Computed values

Ca2NiZn4Ga3 intermetallic (P-4m2) by r²SCAN -> mean atomic volume 18 Å³/atom
La5Co2In intermetallic (Immm) by r²SCAN -> mean atomic volume 28 Å³/atom
neodymium iridium germanide NdIr2Ge2 (P4/nmm) by r²SCAN -> mean atomic volume 18 Å³/atom
copper manganese oxide CuMn2O6 (P-31m) by r²SCAN+U -> mean atomic volume 9 Å³/atom
EuB2O4Cl (P-1) by r²SCAN -> mean atomic volume 13 Å³/atom
Ta2PdGa3 intermetallic (P63/mmc) by r²SCAN -> mean atomic volume 15 Å³/atom
ZrMn2GeC (Cmcm) by r²SCAN -> mean atomic volume 14 Å³/atom
barium lanthanum bismuth nitride Ba2La4Bi3N2 (I4/mmm) by r²SCAN+rVV10 -> mean atomic volume 32 Å³/atom
Ca2NiAu intermetallic (Amm2) by r²SCAN -> mean atomic volume 24 Å³/atom
Fe2Rh intermetallic (Cmcm) by r²SCAN -> mean atomic volume 13 Å³/atom
EuFe4Cm3O12 (Pm) by r²SCAN+U -> mean atomic volume 12 Å³/atom
CeSe2Br2 (C2/m) by r²SCAN+rVV10 -> mean atomic volume 31 Å³/atom